Task: estimate the r2SCAN+rVV10 result for the reaction Si3H8(g) + H* → Si2H5* + SiH4(g) (exchange with a surface group; the molecule's Si atom gives one of its own H atoms to the leaving group, and takes the surface's) at a surface Si atom on Si(110) surface covered with adsorbed hydrogen (1.25 nm² cell).
Answer: change in activation energy on including ZPE, with the adsorbed state as the initial state -0.03 eV, zero-point correction to ETS, with the separated reactants as the zero of energy -0.01 eV, ZPE shift of the initial-state adsorption energy (before reaction) 0.03 eV and zero-point energy correction to the reaction energy from the separated reactants to the separated products 0.00 eV

Task: estimate the CCSD(T)//ωB97X-D3(BJ) result for the gas-phase dissociation InMe2(NHMe) → InMe(NHMe) + CH3 (remark: not checked against measurements).
Answer: BDE(0 K) 2.74 eV

Q: What does RPBE//r2SCAN+rVV10 give for the reaction Mo(MeCp)(CO)2(NO) → Mo(MeCp)(CO)(NO)* + CO* (Mo(MeCp)(CO)2(NO) = dicarbonyl(methylcyclopentadienyl)(nitrosyl)molybdenum) on bare (111) face of copper (0.88 nm² cell) (remark: not checked against measurements)?
A: The reaction energy to the adsorbed products, relative to the separated reactants is 0.69 eV.

Q: What does r2SCAN give for N solute atom at the Σ3 (112) symmetric tilt grain boundary about [1-10] in fcc Rh (one solute atom per 0.71 nm²) (remark: not checked against measurements)?
A: The EFS^seg (interstitial site in bulk Rh, solute unmoved by the cleavage, negative = binding) is -1.80 eV.

Q: What does ωB97M-V//ωB97X-D3(BJ) give for the gas-phase dissociation RhCp(CNMe)⁻ → RhCp⁻ + CNMe (CNMe: methyl isocyanide) (remark: not checked against measurements)?
A: The dissociation energy at 0 K is 2.24 eV.

Q: What does r2SCAN with HSE06 band edges give for interstitial Ta in α-Si3N4 (space group P31c) (remark: a lower state may be missing; spin-orbit coupling matters here, and is left out; less sure for a partly filled d or f shell; the host's gap may be too narrow)?
A: The transition level ε(+1/+2) measured from the VBM is 2.79 eV, the transition level ε(+1/+2) measured down from the CBM is 3.35 eV, the transition level ε(-1/+1) measured from the VBM is 4.71 eV, the transition level ε(-1/+1) measured down from the CBM is 1.42 eV, the transition level ε(-2/-1) measured from the VBM is 5.15 eV and the transition level ε(-2/-1) measured down from the CBM is 0.98 eV.

Q: What does transition-state theory on rev-vdW-DF2//r2SCAN+rVV10 give for the reaction imidazole → N2C3H3* + H* (by N-H scission) on a-Al2O3 with a surface OH coverage of 7.2 per nm² (1.11 nm² cell, gas at 10 Pa) (remark: this method missed its lab check on sticking probabilities; one patch of a glass that a learned potential made; the product can fall back, so it assumes a further step that takes 1 s; the product is barely a minimum; the slab has a lower form; with estimated vibrations)?
A: The log10 of the net rate per site in s⁻¹ at 150 °C, ignoring competing reactions is -22.1, the log10 of the net rate per site in s⁻¹ at 250 °C, ignoring competing reactions is -18.5, the log10 of the net rate per site in s⁻¹ at 350 °C, ignoring competing reactions is -17.6 and the log10 of the net rate per site in s⁻¹ at 450 °C, ignoring competing reactions is -17.2.

Task: estimate the r2SCAN result for interstitial F at the Σ9 (221)[1-10] symmetric tilt grain boundary in CsCl-type NiAl (one solute atom per 0.74 nm²) (remark: not checked against measurements).
Answer: ΔE_seg for the preferred segregation site, vs an interstitial site in bulk NiAl (<0 = bound) -2.27 eV